First-principles data

ordered Sn0.25Si0.75O2 in No. 5, neutral missing O atom (VO) (site 3 of 4), 24-atom cell, chemical potentials of the pure elements
functional: r2SCAN+rVV10
remark: doubtful: it includes the strain energy of another functional's geometry
energy of formation: 3.92 eV

Pb2Sn2S3Se in No. 99
functional: PET-OMat-S (machine-learned potential)
atomic volume: 27.0 A^3/atom